DFT results

gaseous BCl(OH)2, name: chlorodihydroxyborane
functional: binary-encounter-Bethe (BEB) theory on Hartree-Fock orbitals with an ωB97M-V threshold
remark: not checked against measurements
Maxwellian-averaged ionization rate coefficient at an electron temperature of 2 eV: 6.5e-17 m³/s
Maxwellian-averaged ionization rate coefficient at an electron temperature of 3 eV: 7.7e-16 m³/s
Maxwellian-averaged ionization rate coefficient at an electron temperature of 5 eV: 6.6e-15 m³/s
Maxwellian-averaged ionization rate coefficient at an electron temperature of 10 eV: 4.3e-14 m³/s

gaseous GaMe3(NCMe), name: (acetonitrile)trimethylgallium
functional: binary-encounter-Bethe (BEB) theory on Hartree-Fock orbitals with an ωB97M-V threshold
remark: not checked against measurements
Maxwellian-averaged ionization rate coefficient at an electron temperature of 2 eV: 6.7e-16 m³/s
Maxwellian-averaged ionization rate coefficient at an electron temperature of 3 eV: 4.5e-15 m³/s
Maxwellian-averaged ionization rate coefficient at an electron temperature of 5 eV: 2.7e-14 m³/s
Maxwellian-averaged ionization rate coefficient at an electron temperature of 10 eV: 1.3e-13 m³/s

gaseous SnF4(py), name: tetrafluoro(pyridine)tin
functional: binary-encounter-Bethe (BEB) theory on Hartree-Fock orbitals with an ωB97M-V threshold
remark: not checked against measurements
Maxwellian-averaged ionization rate coefficient at an electron temperature of 2 eV: 1.2e-16 m³/s
Maxwellian-averaged ionization rate coefficient at an electron temperature of 3 eV: 1.3e-15 m³/s
Maxwellian-averaged ionization rate coefficient at an electron temperature of 5 eV: 1.2e-14 m³/s
Maxwellian-averaged ionization rate coefficient at an electron temperature of 10 eV: 8e-14 m³/s

gaseous Sb(CF3)Cl2, name: dichloro(trifluoromethyl)antimony
functional: binary-encounter-Bethe (BEB) theory on Hartree-Fock orbitals with an ωB97M-V threshold
remark: not checked against measurements
Maxwellian-averaged ionization rate coefficient at an electron temperature of 2 eV: 1.8e-16 m³/s
Maxwellian-averaged ionization rate coefficient at an electron temperature of 3 eV: 1.7e-15 m³/s
Maxwellian-averaged ionization rate coefficient at an electron temperature of 5 eV: 1.3e-14 m³/s
Maxwellian-averaged ionization rate coefficient at an electron temperature of 10 eV: 7.9e-14 m³/s

gaseous Al(CF3), name: (trifluoromethyl)aluminium
functional: binary-encounter-Bethe (BEB) theory on Hartree-Fock orbitals with an ωB97M-V threshold
remark: not checked against measurements
Maxwellian-averaged ionization rate coefficient at an electron temperature of 2 eV: 3.1e-16 m³/s
Maxwellian-averaged ionization rate coefficient at an electron temperature of 3 eV: 1.9e-15 m³/s
Maxwellian-averaged ionization rate coefficient at an electron temperature of 5 eV: 1e-14 m³/s
Maxwellian-averaged ionization rate coefficient at an electron temperature of 10 eV: 4.7e-14 m³/s

gaseous BEt3, name: triethylborane
functional: binary-encounter-Bethe (BEB) theory on Hartree-Fock orbitals with an ωB97M-V threshold
remark: not checked against measurements
Maxwellian-averaged ionization rate coefficient at an electron temperature of 2 eV: 3.3e-16 m³/s
Maxwellian-averaged ionization rate coefficient at an electron temperature of 3 eV: 3e-15 m³/s
Maxwellian-averaged ionization rate coefficient at an electron temperature of 5 eV: 2.2e-14 m³/s
Maxwellian-averaged ionization rate coefficient at an electron temperature of 10 eV: 1.2e-13 m³/s

gaseous W(PF3)3, name: tris(trifluorophosphine)tungsten
functional: binary-encounter-Bethe (BEB) theory on Hartree-Fock orbitals with an ωB97M-V threshold
remark: not checked against measurements; Hartree-Fock's electronic state may differ from DFT's
Maxwellian-averaged ionization rate coefficient at an electron temperature of 2 eV: 7.1e-16 m³/s
Maxwellian-averaged ionization rate coefficient at an electron temperature of 3 eV: 4.3e-15 m³/s
Maxwellian-averaged ionization rate coefficient at an electron temperature of 5 eV: 2.3e-14 m³/s
Maxwellian-averaged ionization rate coefficient at an electron temperature of 10 eV: 1.2e-13 m³/s

gaseous YMe, name: methylyttrium
functional: binary-encounter-Bethe (BEB) theory on Hartree-Fock orbitals with an ωB97M-V threshold
remark: not checked against measurements; Hartree-Fock's electronic state may differ from DFT's
Maxwellian-averaged ionization rate coefficient at an electron temperature of 2 eV: 3.2e-15 m³/s
Maxwellian-averaged ionization rate coefficient at an electron temperature of 3 eV: 1.2e-14 m³/s
Maxwellian-averaged ionization rate coefficient at an electron temperature of 5 eV: 4e-14 m³/s
Maxwellian-averaged ionization rate coefficient at an electron temperature of 10 eV: 1.2e-13 m³/s

gaseous Sn(OtBu), name: (tert-butoxo)tin
functional: binary-encounter-Bethe (BEB) theory on Hartree-Fock orbitals with an ωB97M-V threshold
remark: not checked against measurements
Maxwellian-averaged ionization rate coefficient at an electron temperature of 2 eV: 1.3e-15 m³/s
Maxwellian-averaged ionization rate coefficient at an electron temperature of 3 eV: 6.3e-15 m³/s
Maxwellian-averaged ionization rate coefficient at an electron temperature of 5 eV: 2.9e-14 m³/s
Maxwellian-averaged ionization rate coefficient at an electron temperature of 10 eV: 1.3e-13 m³/s

gaseous AgH, name: silver monohydride
functional: binary-encounter-Bethe (BEB) theory on Hartree-Fock orbitals with an ωB97M-V threshold
remark: not checked against measurements; Hartree-Fock's electronic state may differ from DFT's
Maxwellian-averaged ionization rate coefficient at an electron temperature of 2 eV: 2.5e-16 m³/s
Maxwellian-averaged ionization rate coefficient at an electron temperature of 3 eV: 1.7e-15 m³/s
Maxwellian-averaged ionization rate coefficient at an electron temperature of 5 eV: 9.3e-15 m³/s
Maxwellian-averaged ionization rate coefficient at an electron temperature of 10 eV: 4.3e-14 m³/s

gaseous Li(allyl), name: (allyl)lithium
functional: binary-encounter-Bethe (BEB) theory on Hartree-Fock orbitals with an ωB97M-V threshold
remark: not checked against measurements
Maxwellian-averaged ionization rate coefficient at an electron temperature of 2 eV: 1.2e-15 m³/s
Maxwellian-averaged ionization rate coefficient at an electron temperature of 3 eV: 5.5e-15 m³/s
Maxwellian-averaged ionization rate coefficient at an electron temperature of 5 eV: 2.3e-14 m³/s
Maxwellian-averaged ionization rate coefficient at an electron temperature of 10 eV: 8.9e-14 m³/s

gaseous CHF2, name: difluoromethyl radical
functional: binary-encounter-Bethe (BEB) theory on Hartree-Fock orbitals with an ωB97M-V threshold
remark: not checked against measurements
Maxwellian-averaged ionization rate coefficient at an electron temperature of 2 eV: 4.2e-17 m³/s
Maxwellian-averaged ionization rate coefficient at an electron temperature of 3 eV: 3.4e-16 m³/s
Maxwellian-averaged ionization rate coefficient at an electron temperature of 5 eV: 2.5e-15 m³/s
Maxwellian-averaged ionization rate coefficient at an electron temperature of 10 eV: 1.7e-14 m³/s

gaseous Si2H4, name: disilene
functional: binary-encounter-Bethe (BEB) theory on Hartree-Fock orbitals with an ωB97M-V threshold
remark: not checked against measurements
Maxwellian-averaged ionization rate coefficient at an electron temperature of 2 eV: 8.7e-16 m³/s
Maxwellian-averaged ionization rate coefficient at an electron temperature of 3 eV: 4.7e-15 m³/s
Maxwellian-averaged ionization rate coefficient at an electron temperature of 5 eV: 2.2e-14 m³/s
Maxwellian-averaged ionization rate coefficient at an electron temperature of 10 eV: 8.5e-14 m³/s

gaseous TiEtCl3, name: trichloro(ethyl)titanium
functional: binary-encounter-Bethe (BEB) theory on Hartree-Fock orbitals with an ωB97M-V threshold
remark: not checked against measurements; Hartree-Fock's electronic state may differ from DFT's
Maxwellian-averaged ionization rate coefficient at an electron temperature of 2 eV: 2.3e-16 m³/s
Maxwellian-averaged ionization rate coefficient at an electron temperature of 3 eV: 2.4e-15 m³/s
Maxwellian-averaged ionization rate coefficient at an electron temperature of 5 eV: 1.9e-14 m³/s
Maxwellian-averaged ionization rate coefficient at an electron temperature of 10 eV: 1.1e-13 m³/s

gaseous InMe2(NCO), name: (isocyanato)dimethylindium
functional: binary-encounter-Bethe (BEB) theory on Hartree-Fock orbitals with an ωB97M-V threshold
remark: not checked against measurements
Maxwellian-averaged ionization rate coefficient at an electron temperature of 2 eV: 2.5e-16 m³/s
Maxwellian-averaged ionization rate coefficient at an electron temperature of 3 eV: 2.1e-15 m³/s
Maxwellian-averaged ionization rate coefficient at an electron temperature of 5 eV: 1.5e-14 m³/s
Maxwellian-averaged ionization rate coefficient at an electron temperature of 10 eV: 8.4e-14 m³/s

gaseous TeOF, name: fluorooxotellurium
functional: binary-encounter-Bethe (BEB) theory on Hartree-Fock orbitals with an ωB97M-V threshold
remark: not checked against measurements
Maxwellian-averaged ionization rate coefficient at an electron temperature of 2 eV: 1.5e-16 m³/s
Maxwellian-averaged ionization rate coefficient at an electron temperature of 3 eV: 1.2e-15 m³/s
Maxwellian-averaged ionization rate coefficient at an electron temperature of 5 eV: 7.4e-15 m³/s
Maxwellian-averaged ionization rate coefficient at an electron temperature of 10 eV: 3.9e-14 m³/s

gaseous Ru(EtCp), name: (ethylcyclopentadienyl)ruthenium
functional: binary-encounter-Bethe (BEB) theory on Hartree-Fock orbitals with an ωB97M-V threshold
remark: not checked against measurements; Hartree-Fock's electronic state may differ from DFT's
Maxwellian-averaged ionization rate coefficient at an electron temperature of 2 eV: 2e-15 m³/s
Maxwellian-averaged ionization rate coefficient at an electron temperature of 3 eV: 9.5e-15 m³/s
Maxwellian-averaged ionization rate coefficient at an electron temperature of 5 eV: 4.3e-14 m³/s
Maxwellian-averaged ionization rate coefficient at an electron temperature of 10 eV: 1.8e-13 m³/s

gaseous Co(CO)2, name: dicarbonylcobalt
functional: binary-encounter-Bethe (BEB) theory on Hartree-Fock orbitals with an ωB97M-V threshold
remark: not checked against measurements; Hartree-Fock's electronic state may differ from DFT's
Maxwellian-averaged ionization rate coefficient at an electron temperature of 2 eV: 5.3e-16 m³/s
Maxwellian-averaged ionization rate coefficient at an electron temperature of 3 eV: 2.5e-15 m³/s
Maxwellian-averaged ionization rate coefficient at an electron temperature of 5 eV: 1.2e-14 m³/s
Maxwellian-averaged ionization rate coefficient at an electron temperature of 10 eV: 5.3e-14 m³/s

gaseous Si(vinyl)4, name: tetravinylsilane
functional: binary-encounter-Bethe (BEB) theory on Hartree-Fock orbitals with an ωB97M-V threshold
remark: not checked against measurements
Maxwellian-averaged ionization rate coefficient at an electron temperature of 2 eV: 6.2e-16 m³/s
Maxwellian-averaged ionization rate coefficient at an electron temperature of 3 eV: 4.9e-15 m³/s
Maxwellian-averaged ionization rate coefficient at an electron temperature of 5 eV: 3.1e-14 m³/s
Maxwellian-averaged ionization rate coefficient at an electron temperature of 10 eV: 1.6e-13 m³/s

gaseous SiH(NHMe), name: hydrido(methylamido)silicon
functional: binary-encounter-Bethe (BEB) theory on Hartree-Fock orbitals with an ωB97M-V threshold
remark: not checked against measurements
Maxwellian-averaged ionization rate coefficient at an electron temperature of 2 eV: 5.1e-16 m³/s
Maxwellian-averaged ionization rate coefficient at an electron temperature of 3 eV: 3.2e-15 m³/s
Maxwellian-averaged ionization rate coefficient at an electron temperature of 5 eV: 1.7e-14 m³/s
Maxwellian-averaged ionization rate coefficient at an electron temperature of 10 eV: 7.3e-14 m³/s

gaseous ZnMe(NEtMe), name: (ethylmethylamido)(methyl)zinc
functional: binary-encounter-Bethe (BEB) theory on Hartree-Fock orbitals with an ωB97M-V threshold
remark: not checked against measurements
Maxwellian-averaged ionization rate coefficient at an electron temperature of 2 eV: 6.9e-16 m³/s
Maxwellian-averaged ionization rate coefficient at an electron temperature of 3 eV: 4.2e-15 m³/s
Maxwellian-averaged ionization rate coefficient at an electron temperature of 5 eV: 2.3e-14 m³/s
Maxwellian-averaged ionization rate coefficient at an electron temperature of 10 eV: 1.1e-13 m³/s

gaseous PbS2, name: lead disulfide
functional: binary-encounter-Bethe (BEB) theory on Hartree-Fock orbitals with an ωB97M-V threshold
remark: not checked against measurements; too low, as an outer core shell is left out
Maxwellian-averaged ionization rate coefficient at an electron temperature of 2 eV: 6.2e-16 m³/s
Maxwellian-averaged ionization rate coefficient at an electron temperature of 3 eV: 4.4e-15 m³/s
Maxwellian-averaged ionization rate coefficient at an electron temperature of 5 eV: 2.4e-14 m³/s
Maxwellian-averaged ionization rate coefficient at an electron temperature of 10 eV: 1e-13 m³/s

gaseous MgI, name: magnesium monoiodide
functional: binary-encounter-Bethe (BEB) theory on Hartree-Fock orbitals with an ωB97M-V threshold
remark: not checked against measurements
Maxwellian-averaged ionization rate coefficient at an electron temperature of 2 eV: 1.2e-15 m³/s
Maxwellian-averaged ionization rate coefficient at an electron temperature of 3 eV: 6.5e-15 m³/s
Maxwellian-averaged ionization rate coefficient at an electron temperature of 5 eV: 2.9e-14 m³/s
Maxwellian-averaged ionization rate coefficient at an electron temperature of 10 eV: 1e-13 m³/s

gaseous SiH2Me2, name: dimethylsilane
functional: binary-encounter-Bethe (BEB) theory on Hartree-Fock orbitals with an ωB97M-V threshold
remark: not checked against measurements
Maxwellian-averaged ionization rate coefficient at an electron temperature of 2 eV: 1.5e-16 m³/s
Maxwellian-averaged ionization rate coefficient at an electron temperature of 3 eV: 1.5e-15 m³/s
Maxwellian-averaged ionization rate coefficient at an electron temperature of 5 eV: 1.2e-14 m³/s
Maxwellian-averaged ionization rate coefficient at an electron temperature of 10 eV: 6.6e-14 m³/s